DFT results

Bi2Se3O10 (C2/c), Te substituting for Bi, 1 in 4
functional: WC
net spin magnetic moment per cell: 1 μ_B
largest on-site spin moment: 0.294 μ_B

MnPt$_2$Se$_6$, phosphorus substituting for selenium (PSe) (next to 1 Mn and 2 Pt) in a sheet, 1 in every 18 substituted
functional: PBEsol
remark: doubtful: the moment doesn't fit the electron count, so bands are partly filled on this k-mesh
net spin magnetic moment per cell: 8.5 μ_B
largest on-site spin moment: 2.987 μ_B